Computed values

KBaCoO3 (space group Cmce)
functional: PBE+U
lattice parameter a: 5.814 Å
lattice parameter b: 11.69 Å
cell length c: 12.65 Å

Ga$_3$As$_2$Sb (space group No. 156)
functional: PBE
lattice parameter a: 4.181 Å
cell length c: 20.48 Å
ρ$_{calc}$: 5.150 g/cm³
mean NN distance: 2.518 Å
shortest Sb–neighbor distance in the first coordination shell: 2.613 Å
longest Sb bond length in the first coordination shell: 2.687 Å

CdHgS$_2$ (space group No. 115), -1% uniaxial strain along [110]
functional: PBEsol
lattice parameter a: 4.138 Å
cell length c: 5.868 Å
ρ$_{calc}$: 6.232 g/cm³
mean NN distance: 2.531 Å
shortest Cd–neighbor distance in the first coordination shell: 2.526 Å
longest Cd bond length in the first coordination shell: 2.526 Å

Sc$_2$InAl$_2$N$_5$ (space group No. 12), +1% biaxial strain in the (010) plane
functional: PBEsol
lattice parameter a: 10.22 Å
lattice parameter b: 3.087 Å
cell length c: 7.681 Å
ρ$_{calc}$: 5.178 g/cm³
mean NN distance: 2.115 Å
shortest Sc–neighbor distance in the first coordination shell: 2.133 Å

Pt5Pd3Si8 (space group Pm), -2% uniaxial strain along [001]
functional: PBEsol
lattice parameter a: 5.580 Å
lattice parameter b: 3.602 Å
cell length c: 11.69 Å
ρ$_{calc}$: 10.74 g/cm³
mean NN distance: 2.423 Å
shortest Pt–neighbor distance in the first coordination shell: 2.416 Å

Ta3C2Si (space group P63/mmc), -1% biaxial strain in the (0001) plane
functional: r2SCAN
lattice parameter a: 3.128 Å
cell length c: 17.97 Å
ρ$_{calc}$: 12.98 g/cm³
mean NN distance: 2.274 Å
shortest C–neighbor distance in the first coordination shell: 2.189 Å
longest C bond length in the first coordination shell: 2.226 Å

Nb$_2$WMoSe$_8$ (space group No. 25), -2.25% uniaxial strain along [001]
functional: r²SCAN+D3(BJ)
lattice parameter a: 3.403 Å
lattice parameter b: 12.89 Å
cell length c: 5.724 Å
ρ$_{calc}$: 7.254 g/cm³
mean NN distance: 2.536 Å
shortest W–neighbor distance in the first coordination shell: 2.511 Å

cubic antiperovskite Mn$_3$ZnC, no spin
functional: PBE
lattice parameter a: 3.782 Å
ρ$_{calc}$: 7.432 g/cm³
mean NN distance: 2.048 Å
observed: Mn3ZnC (perovskite, Pm-3m): a = 3.93 Å

AgAlPt3O8 (space group R3m), +1% (0001) biaxial strain
functional: PBEsol
lattice parameter a: 6.167 Å
cell length c: 14.00 Å
ρ$_{calc}$: 9.164 g/cm³
mean NN distance: 2.005 Å
shortest Al–neighbor distance in the first coordination shell: 1.956 Å
longest Al bond length in the first coordination shell: 2.162 Å

ε-iron monosilicide (space group No. 198), +1% biaxial strain in the (111) plane
functional: r2SCAN
lattice parameter a: 4.427 Å
ρ$_{calc}$: 6.428 g/cm³
mean NN distance: 2.266 Å
shortest Fe–neighbor distance in the first coordination shell: 2.249 Å
longest Fe bond length in the first coordination shell: 2.728 Å
perpendicular strain ε$_⊥$ along the (111) normal: -0.503 %
observed: unstrained FeSi (P213): a = 4.483 Å, density = 6.1 g/cm³

NaFeNb2O6 (space group P4/mmm), at 2.5 GPa
functional: PBE
lattice parameter a: 3.954 Å
cell length c: 7.905 Å
ρ$_{calc}$: 4.845 g/cm³
mean NN distance: 2.136 Å
shortest Fe–neighbor distance in the first coordination shell: 2.758 Å
longest Fe bond length in the first coordination shell: 2.796 Å

WMoO$_4$ (space group No. 65)
functional: PBE
lattice parameter a: 7.012 Å
lattice parameter b: 7.044 Å
cell length c: 2.719 Å
ρ$_{calc}$: 8.503 g/cm³
mean NN distance: 1.979 Å

MgW (space group No. 65), -1.5% biaxial strain in the (001) plane
functional: PBEsol
lattice parameter a: 3.294 Å
lattice parameter b: 4.169 Å
cell length c: 4.730 Å
ρ$_{calc}$: 10.64 g/cm³
mean NN distance: 2.657 Å
shortest Mg–neighbor distance in the first coordination shell: 2.657 Å

WPCl (space group No. 187)
functional: PBE+D3(BJ)
lattice parameter a: 3.010 Å
cell length c: 12.94 Å
ρ$_{calc}$: 8.185 g/cm³
mean NN distance: 2.504 Å

ScIn$_2$GaO$_6$ (space group No. 187)
functional: PBE
lattice parameter a: 3.422 Å
cell length c: 12.41 Å
ρ$_{calc}$: 5.810 g/cm³
mean NN distance: 2.057 Å

Sc$_4$AlN$_5$ (space group No. 12), -2% biaxial strain in the (010) plane
functional: PBE
lattice parameter a: 10.19 Å
lattice parameter b: 3.170 Å
cell length c: 7.538 Å
ρ$_{calc}$: 4.321 g/cm³
mean NN distance: 2.156 Å
shortest Sc–neighbor distance in the first coordination shell: 2.173 Å

NbMoS$_2$Se$_2$ (space group No. 156), -2.4% biaxial strain in the (0001) plane
functional: PBE+D3(BJ)
lattice parameter a: 3.208 Å
cell length c: 12.42 Å
ρ$_{calc}$: 6.167 g/cm³
mean NN distance: 2.460 Å
shortest Se–neighbor distance in the first coordination shell: 2.525 Å
longest Se bond length in the first coordination shell: 2.572 Å

SnGe$_3$ (space group No. 186), -1% biaxial strain in the (0001) plane
functional: PBEsol
lattice parameter a: 4.125 Å
cell length c: 13.73 Å
ρ$_{calc}$: 5.524 g/cm³
mean NN distance: 2.505 Å
shortest Sn–neighbor distance in the first coordination shell: 2.581 Å
longest Sn bond length in the first coordination shell: 2.637 Å

silver indium telluride (AgInTe$_2$) (space group No. 160)
functional: PBE
lattice parameter a: 4.662 Å
cell length c: 22.46 Å
ρ$_{calc}$: 5.630 g/cm³
mean NN distance: 2.801 Å
shortest distance between silver and a neighbouring atom: 2.749 Å
observed: AgInTe2 (chalcopyrite, I-42d): density = 6.12 g/cm³ (X-ray)

CaGaAl2As (space group P3m1), -2% uniaxial strain along [0001]
functional: PBE
lattice parameter a: 4.249 Å
cell length c: 7.095 Å
ρ$_{calc}$: 3.573 g/cm³
mean NN distance: 2.648 Å
shortest Ca–neighbor distance in the first coordination shell: 3.003 Å
longest Ca bond length in the first coordination shell: 3.086 Å

NbMoN$_2$ (space group No. 156)
functional: PBEsol
lattice parameter a: 3.090 Å
cell length c: 5.945 Å
ρ$_{calc}$: 7.323 g/cm³
mean NN distance: 1.954 Å
shortest N–neighbor distance in the first coordination shell: 1.932 Å
longest N bond length in the first coordination shell: 2.070 Å

HfTiVN$_3$ (space group No. 156), at 8 GPa
functional: r2SCAN
lattice parameter a: 3.039 Å
cell length c: 7.274 Å
ρ$_{calc}$: 9.115 g/cm³
mean NN distance: 2.115 Å
shortest Hf–neighbor distance in the first coordination shell: 2.168 Å
longest Hf bond length in the first coordination shell: 2.193 Å

magnesium scandium sulfide thiospinel
functional: PBEsol
lattice parameter a: 10.58 Å
ρ$_{calc}$: 2.717 g/cm³
mean NN distance: 2.474 Å
shortest Mg–neighbor distance in the first coordination shell: 2.437 Å
longest Mg bond length in the first coordination shell: 2.437 Å
observed: a = 10.63 Å (spinel)

In$_2$GaAlSb$_4$ (space group No. 25), +2% biaxial strain in the (001) plane
functional: PBEsol
lattice parameter a: 4.564 Å
lattice parameter b: 9.131 Å
cell length c: 6.194 Å
ρ$_{calc}$: 5.232 g/cm³
mean NN distance: 2.727 Å
shortest In–neighbor distance in the first coordination shell: 2.816 Å